First-principles data

MgYAuCu, (110) thin film, thickness ≈ 7 Å, Ag substituted for the outermost Au by HISS+SOC => calculated E<sub>g</sub> 0.00 eV
GaAl4As3Sb2 [I-4m2], (100) surface, 4.2 Å film by HISS => calculated E<sub>g</sub> 2.29 eV
Ag<sub>2</sub>InGaSe<sub>2</sub>Te<sub>2</sub> [C2] by HSEsol => calculated E<sub>g</sub> 1.02 eV
Rh3Co4 [R-3m], (11-20) surface, 5.2 Å film by DFT-LDA => calculated E<sub>g</sub> 0.00 eV
(110)-oriented Sc<sub>5</sub>RuAl<sub>4</sub> surface [P4/mmm], t<sub>film</sub> = 7.0 Å by GGA-PBEsol => calculated E<sub>g</sub> 0.00 eV
Ca<sub>2</sub>LuSbO<sub>6</sub> [R-3] by HSE06 hybrid DFT => calculated E<sub>g</sub> 5.61 eV
Sc<sub>3</sub>MnS<sub>4</sub> [Pm-3m] by GGA-PBEsol => calculated E<sub>g</sub> 0.00 eV
(101)-oriented Nb<sub>4</sub>AlB surface [P4/mcc], t<sub>film</sub> = 7.7 Å by HSE06 hybrid DFT => calculated E<sub>g</sub> 0.00 eV